* OH-terminated α-cristobalite SiO2(101) with 4.9 OH nm⁻² as single silanols, reaction O-W(NtBu)2(NMe2)* → O-WH(NtBu)2* + MeN=CH2 (β-hydride elimination; following O-H* + W(NtBu)2(NMe2)2 → O-W(NtBu)2(NMe2)* + HNMe2; the grafted W is bonded to one O of the surface), 1.63 nm² supercell: r2SCAN+rVV10 energy of the slab's highest occupied state with respect to vacuum prior to reaction -5.59 eV, energy of the slab's lowest unoccupied state relative to the vacuum level before reaction -1.38 eV, μz(TS) − μz(initial surface) per cell with z pointing out of the surface 0.33 e Å